formula & symmetry & system & method & HSE06 donor level below the CBM [eV] & HSE06 acceptor ionisation energy of the defect, measured from the top of the valence band [eV] & HSE06 energy separation between the deepest defect level and the nearest band edge [eV] \\
\hline
tetragonal rubidium orthosilicate & P4$_{2}$/nmc, no. 137 & F substitutional on O (F$_{\mathrm{O}}$) & the study of a defect in HSE06 (on r2SCAN's structures) & 0.52 & 4.20 & 0.52 \\
orthorhombic tetrasodium orthosilicate & Cmcm, no. 63 & F substitutional on O (F$_{\mathrm{O}}$) & the study of a defect in HSE06 (on r2SCAN's structures) & 0.46 & 4.38 & 0.46 \\